Calculated properties

When the removal of one surface atom as SiCl2(g) on initially adsorbate-free Si(111)-(2×2) with adatoms and rest atoms, bearing 5.9 adsorbed HCl per nm² (1.53 nm² supercell) is calculated with HSE06//r2SCAN+rVV10 (remark: not checked against measurements; a rebuilt layer, which a real surface needn't reach; an upper bound), the lowest removal energy found among the sites, with any ligands supplied by the surface is 1.55 eV. When the removal of one surface atom as CCl4(g) on diamond(100)-(2×1), with one H on each dimer atom, after replacing 7.9 H per nm² by Cl (1.01 nm² supercell) is calculated with r2SCAN+rVV10 (remark: not checked against measurements; an upper bound), the lowest removal energy found among the sites, with any ligands supplied by the surface is 9.68 eV.